| Compound | Case | Theory | Remark | Result |
|---|---|---|---|---|
| InGaZnO4 with an amorphous structure | O atom (neighbours Zn at 1.87 Å (which has 4 O), In at 2.07 Å (6 O), In at 2.18 Å (5 O), In at 2.60 Å (6 O)), pristine, quenched model 2, 1 eV broadening, energies calibrated against the measured ZnO peak | r2SCAN with a full core hole | not checked against measurements; a learned potential made the glass | oxygen K-edge photoabsorption cross section at peak 1 of 2 1.09 Mb; σ_abs at O K-edge peak 2 of 2 0.75 Mb |
| amorphous In-Ga-Zn-O (In:Ga:Zn = 4:1:1) | O atom (neighbours In at 2.03 Å (which has 5 O), In at 2.09 Å (5 O), In at 2.19 Å (6 O); 2.68 Å from the defect) at an O vacancy (charge +2; the missing O was bonded to 3 In and 1 Ga; nearest metals Ga at 2.1 Å, In at 2.5 Å, In at 2.5 Å, In at 2.6 Å and Zn at 2.8 Å), 1 eV broadening applied, energy calibrant: measured ZnO peak | LAK with a full core hole on r2SCAN geometries | not checked against measurements; a learned potential made the glass | oxygen K-edge photoabsorption cross section at peak 1 of 4 0.67 Mb; σ_abs at O K-edge peak 2 of 4 0.63 Mb; maximum cross-section of the 3rd of 4 peaks in the O K-edge absorption spectrum 0.77 Mb; oxygen K-edge X-ray absorption cross section at peak 4 of 4 0.82 Mb |
| amorphous In-Ga-Zn oxide (In:Ga:Zn = 5:1:3) | O atom (neighbours In at 2.05 Å (which has 5 O), In at 2.10 Å (6 O), In at 2.12 Å (6 O)), defect-free, quenched sample 3, 1 eV broadening, energy scale calibrated to ZnO's measured peak | LAK with a full core hole on r2SCAN geometries | not checked against measurements; a learned potential made the glass | oxygen K-edge photoabsorption cross section at peak 1 of 3 0.89 Mb; σ_abs at O K-edge peak 2 of 3 0.78 Mb; maximum cross-section of the 3rd of 3 peaks in the O K-edge absorption spectrum 0.68 Mb |
| non-crystalline In-Ga oxide of metal composition In:Ga = 1:1 | O atom (neighbours Ga at 1.89 Å (which has 4 O), Ga at 1.91 Å (4 O), In at 2.40 Å (5 O)), defect-free, quenched sample 1, rearranged to a lower-energy structure, broadened by 1 eV, energy axis aligned to the experimental ZnO peak | r2SCAN with half a core hole | not checked against measurements; a learned potential made the glass | oxygen K-edge photoabsorption cross section at peak 1 of 3 1.04 Mb; σ_abs at O K-edge peak 2 of 3 0.97 Mb; maximum cross-section of the 3rd of 3 peaks in the O K-edge absorption spectrum 1.04 Mb |
| non-crystalline In-Ga oxide of metal composition In:Ga = 3:1 | O atom (neighbours In at 2.14 Å (which has 5 O), In at 2.18 Å (6 O), In at 2.29 Å (4 O), In at 2.34 Å (6 O); 2.76 Å from the defect) at an O vacancy (charge 0; the missing O was bonded to 3 In; nearest metals In at 1.7 Å, In at 2.0 Å, In at 2.1 Å, In at 3.7 Å and In at 3.7 Å), 1 eV broadening applied, energy calibrant: measured ZnO peak | r2SCAN with a full core hole | not checked against measurements; a learned potential made the glass; the structure isn't a minimum in HSE06; it may ionize in a larger cell | oxygen K-edge photoabsorption cross section at peak 1 of 3 1.12 Mb; σ_abs at O K-edge peak 2 of 3 0.81 Mb; maximum cross-section of the 3rd of 3 peaks in the O K-edge absorption spectrum 0.71 Mb |
| amorphous In-Ga-Zn-O (In:Ga:Zn = 1:3:2) | O atom (neighbours Ga at 1.81 Å (which has 4 O), In at 2.11 Å (5 O), In at 2.24 Å (6 O)), pristine, quenched model 4, 1 eV broadening, energies calibrated against the measured ZnO peak | LAK with a full core hole on r2SCAN geometries | not checked against measurements; a learned potential made the glass | oxygen K-edge photoabsorption cross section at peak 1 of 4 1.02 Mb; σ_abs at O K-edge peak 2 of 4 0.66 Mb; maximum cross-section of the 3rd of 4 peaks in the O K-edge absorption spectrum 0.70 Mb; oxygen K-edge X-ray absorption cross section at peak 4 of 4 0.42 Mb |
| amorphous In-Ga-Zn-O (In:Ga:Zn = 10:1:1) | O atom (neighbours In at 2.11 Å (which has 5 O), In at 2.23 Å (6 O), In at 2.25 Å (5 O), In at 2.42 Å (5 O); 2.62 Å from the defect) at an O vacancy (charge 0; the missing O was bonded to 3 In; nearest metals In at 1.8 Å, In at 1.8 Å, In at 3.0 Å, In at 3.2 Å and In at 3.5 Å), 1 eV broadening applied, energy calibrant: measured ZnO peak | LAK with a full core hole on r2SCAN geometries | not checked against measurements; a learned potential made the glass | oxygen K-edge photoabsorption cross section at peak 1 of 3 1.05 Mb; σ_abs at O K-edge peak 2 of 3 0.69 Mb; maximum cross-section of the 3rd of 3 peaks in the O K-edge absorption spectrum 0.68 Mb |
| amorphous In-Ga-Zn-O (In:Ga:Zn = 2:1:1) | O atom (neighbours Zn at 1.92 Å (which has 4 O), In at 2.03 Å (6 O), In at 2.13 Å (6 O); 3.4 Å from the defect) at an O vacancy (charge 0; the missing O was bonded to 2 In and 2 Zn; nearest metals In at 1.3 Å, In at 1.8 Å, Zn at 2.3 Å, Zn at 2.7 Å and Ga at 3.5 Å), 1 eV broadening applied, energy calibrant: measured ZnO peak | r2SCAN with half a core hole | not checked against measurements; a learned potential made the glass; includes a lasting rearrangement of the glass | oxygen K-edge photoabsorption cross section at peak 1 of 3 1.02 Mb; σ_abs at O K-edge peak 2 of 3 1.06 Mb; maximum cross-section of the 3rd of 3 peaks in the O K-edge absorption spectrum 0.44 Mb |
| amorphous In-Ga-Zn-O (In:Ga:Zn = 3:1:1) | O atom (neighbours In at 2.12 Å (which has 6 O), In at 2.14 Å (6 O), In at 2.18 Å (5 O), In at 2.28 Å (4 O); 3.66 Å from the defect) at an O vacancy (charge 0; the missing O was bonded to 3 In; nearest metals In at 1.7 Å, In at 2.0 Å, In at 2.6 Å, Zn at 3.3 Å and In at 3.6 Å), 1 eV broadening applied, energy calibrant: measured ZnO peak | r2SCAN with a full core hole | not checked against measurements; a learned potential made the glass | oxygen K-edge photoabsorption cross section at peak 1 of 3 0.97 Mb; σ_abs at O K-edge peak 2 of 3 0.71 Mb; maximum cross-section of the 3rd of 3 peaks in the O K-edge absorption spectrum 0.37 Mb |
| amorphous In-Ga-Zn-O (In:Ga:Zn = 5:1:6) | O atom (neighbours Ga at 1.83 Å (which has 4 O), Zn at 2.05 Å (4 O), Zn at 2.08 Å (5 O), In at 2.25 Å (6 O)), pristine, quenched model 2, 1 eV broadening, energies calibrated against the measured ZnO peak | LAK with a full core hole on r2SCAN geometries | not checked against measurements; a learned potential made the glass | oxygen K-edge photoabsorption cross section at peak 1 of 2 0.99 Mb; σ_abs at O K-edge peak 2 of 2 1.06 Mb |
| amorphous In-Ga-Zn-O (In:Ga:Zn = 1:2:1) | O atom (neighbours Ga at 1.82 Å (which has 4 O), Ga at 1.96 Å (6 O), Zn at 1.97 Å (5 O)), pristine, quenched model 3, 1 eV broadening, energies calibrated against the measured ZnO peak | LAK with a full core hole on r2SCAN geometries | not checked against measurements; a learned potential made the glass | oxygen K-edge photoabsorption cross section at peak 1 of 3 1.06 Mb; σ_abs at O K-edge peak 2 of 3 0.87 Mb; maximum cross-section of the 3rd of 3 peaks in the O K-edge absorption spectrum 0.50 Mb |
| amorphous In-Ga-Zn-O (In:Ga:Zn = 4:2:3) | O atom (neighbours In at 2.07 Å (which has 5 O), In at 2.12 Å (6 O), In at 2.14 Å (6 O)), pristine, quenched model 3, 1 eV broadening, energies calibrated against the measured ZnO peak | r2SCAN with half a core hole | not checked against measurements; a learned potential made the glass | oxygen K-edge photoabsorption cross section at peak 1 of 3 1.04 Mb; σ_abs at O K-edge peak 2 of 3 0.71 Mb; maximum cross-section of the 3rd of 3 peaks in the O K-edge absorption spectrum 0.72 Mb |
| Ga2O3 with an amorphous structure | O atom (neighbours Ga at 1.84 Å (which has 4 O), Ga at 1.90 Å (5 O), Ga at 1.91 Å (3 O); 3.06 Å from the defect) at an O vacancy (charge 0; the missing O was bonded to 3 Ga; nearest metals Ga at 1.5 Å, Ga at 1.7 Å, Ga at 2.2 Å, Ga at 3.3 Å and Ga at 3.5 Å), 1 eV broadening applied, energy calibrant: measured ZnO peak | r2SCAN with a full core hole | not checked against measurements; a learned potential made the glass | oxygen K-edge photoabsorption cross section at peak 1 of 4 0.94 Mb; σ_abs at O K-edge peak 2 of 4 1.00 Mb; maximum cross-section of the 3rd of 4 peaks in the O K-edge absorption spectrum 0.49 Mb; oxygen K-edge X-ray absorption cross section at peak 4 of 4 0.32 Mb |
| amorphous In-Ga-Zn-O (In:Ga:Zn = 1:1:4) | O atom (neighbours In at 2.05 Å (which has 4 O), In at 2.25 Å (6 O), In at 2.27 Å (6 O), Zn at 2.28 Å (4 O); 1.96 Å from the defect) at an O vacancy (charge +2; the missing O was bonded to 1 In and 3 Zn; nearest metals Zn at 1.9 Å, Zn at 2.1 Å, In at 2.2 Å, Zn at 2.5 Å and Zn at 3.6 Å), 1 eV broadening applied, energy calibrant: measured ZnO peak | r2SCAN with a full core hole | not checked against measurements; a learned potential made the glass | oxygen K-edge photoabsorption cross section at peak 1 of 2 1.02 Mb; σ_abs at O K-edge peak 2 of 2 0.63 Mb |
| non-crystalline In-Zn oxide of metal composition In:Zn = 1:3 | O atom (neighbours Zn at 1.96 Å (which has 4 O), Zn at 1.97 Å (4 O), Zn at 2.04 Å (4 O), In at 2.10 Å (6 O)), pristine, quenched model 3, 1 eV broadening, energies calibrated against the measured ZnO peak | LAK with a full core hole on r2SCAN geometries | not checked against measurements; a learned potential made the glass | oxygen K-edge photoabsorption cross section at peak 1 of 3 0.84 Mb; σ_abs at O K-edge peak 2 of 3 0.83 Mb; maximum cross-section of the 3rd of 3 peaks in the O K-edge absorption spectrum 0.32 Mb |
| amorphous In-Ga-Zn-O (In:Ga:Zn = 1:3:6) | O atom (neighbours Zn at 1.91 Å (which has 4 O), Zn at 1.96 Å (4 O), Zn at 1.97 Å (4 O), Zn at 2.09 Å (5 O)), pristine, quenched model 4, 1 eV broadening, energies calibrated against the measured ZnO peak | r2SCAN with half a core hole | not checked against measurements; a learned potential made the glass | oxygen K-edge photoabsorption cross section at peak 1 of 2 1.29 Mb; σ_abs at O K-edge peak 2 of 2 0.68 Mb |
| amorphous In-Ga-Zn-O (In:Ga:Zn = 2:1:2) | O atom (neighbours Ga at 1.85 Å (which has 5 O), In at 2.08 Å (5 O), In at 2.24 Å (6 O), Zn at 2.31 Å (5 O)), pristine, quenched model 2, 1 eV broadening, energies calibrated against the measured ZnO peak | r2SCAN with a full core hole | not checked against measurements; a learned potential made the glass | oxygen K-edge photoabsorption cross section at peak 1 of 3 0.86 Mb; σ_abs at O K-edge peak 2 of 3 0.91 Mb; maximum cross-section of the 3rd of 3 peaks in the O K-edge absorption spectrum 0.90 Mb |